DFT results

Ta₂C (P3̄m1, No. 164), Fe(Ta) / PBEsol on r2SCAN geometries / Fe magnetic moment 1.72 μ_B
V₂N (P3̄1m, No. 162), interstitial Fe (Feᵢ) diffusion / optB86b-vdW on r2SCAN geometries / μ(Fe) at the transition state 0 μ_B
Pt (Fm3̄m, No. 225), Fe impurity on the (111) surface, unreconstructed, with the B step (close-packed, with a triangular microfacet), on the vicinal (332) surface with terraces 12.8 Å wide, one Fe per 8.3 Å of step, with Fe in place of a step-edge Pt atom / DFT (PBEsol) / Fe magnetic moment 3.3 μ_B
ScAl (Pm3̄m, No. 221), vacancy-mediated migration of Fe, on Al's site, paired with a vacancy of Al / PBEsol on r2SCAN geometries / magnetic moment of Fe in the lowest-energy state 0 μ_B
Ti2AlN (P63/mmc), interstitial Fe / optB86b-vdW on r2SCAN geometries / Fe magnetic moment 0.9 μ_B
NbSi₂ (P6₂22, No. 180), vacancy-mediated migration of Fe, on Nb's site, paired with a vacancy of Nb / PBEsol on r2SCAN geometries / μ(Fe) at the transition state 0 μ_B